r²SCAN gives orthorhombic Al4Au4Sr3 (Immm) a Vzz at the Al nucleus of 1.16 ×10²¹ V/m², a quadrupole asymmetry parameter for aluminum of 0.45, an absolute value of eQV_zz/h at the aluminum nucleus of 4.11 MHz and a highest pure quadrupole resonance frequency of aluminum of 1.19 MHz.
r2SCAN+U gives cubic CeLiFr2Cl6 (Fm-3m) a cerium site moment of 0.99 Bohr magnetons.
r2SCAN+rVV10 gives Rb3PuSb2Te6 (C2/m) a largest spin magnetic moment in an atom-centered sphere of 4.98 Bohr magnetons.
HSE predicts that monoclinic C4H6Cl2CuN2O2 (Pc) has a computed lowest direct bandgap of 3.54 eV.
r²SCAN predicts that LaPd5InP2 (P4/mmm) has a C11 of 198 GPa, a C12 of 99.0 GPa, a C13 of 126 GPa, a C33 of 182 GPa, a C44 of 59.9 GPa and a C66 of 35.2 GPa.
r²SCAN predicts that the 121Sb Mössbauer effect in orthorhombic RhSbS (Pca21) has a Sb isomer shift relative to InSb of -0.13 mm/s, a Sb Mössbauer quadrupole coupling constant e²qQ of -15.95 mm/s, a Vzz at the Sb nucleus of 36.4 ×10²¹ V/m² and a quadrupole asymmetry parameter for antimony of 0.07.
r2SCAN+SOC predicts that cubic Cr2InTe4 (Fd-3m) has a μ₀M_spin of 0.39 T.
r²SCAN predicts that Sr2ScGaS5 (Cmc21) has an average Bader charge of Sr of 1.55 e, an average Bader charge of Sc of 1.88 e, an average Bader charge of Ga of 1.29 e and an average Bader charge of S of -1.25 e.
r²SCAN gives BaRhPF (P4/nmm) a computed band gap of 0.00 eV.
r2SCAN+U gives triclinic CuLi4P6O18 (P1) a copper site moment of 0.75 Bohr magnetons.
r2SCAN shifted to the HSE06 gap predicts that trigonal GaInPbF6 (P312) has an optical absorption edge at 1 μm⁻¹ (direct transitions only) of 4.41 eV, a computed absorption onset energy minus bandgap of 0.18 eV, an optical absorption edge at 10 μm⁻¹ (direct transitions only) of 4.43 eV, a 589 nm absorption coefficient due to k-conserving transitions of 0.00 per μm and an ideal solar cell efficiency for a 0.5 μm thick absorber with direct absorption only of 0.0 %.
r²SCAN predicts that rhombohedral Ga2InAgSc4 (R-3m) has a C11 of 149 GPa, a C12 of 58.1 GPa, a C13 of 41.0 GPa, a C33 of 161 GPa, a C44 of 29.6 GPa and a C14 of -24.5 GPa.